Calculated properties

Mg3Au2Al7 (R-3m, #166), 197Au Mössbauer spectrum | r²SCAN | gold quadrupole splitting Δ -1.91 mm/s | gold electric field gradient (Vzz) -18.0 ×10²¹ V/m² | Au-site field-gradient asymmetry parameter 0.00
Y2CrAuC (P4/mmm, #123), 197Au Mössbauer spectrum | r²SCAN | gold quadrupole splitting Δ 1.77 mm/s | gold electric field gradient (Vzz) 16.7 ×10²¹ V/m² | Au-site field-gradient asymmetry parameter 0.00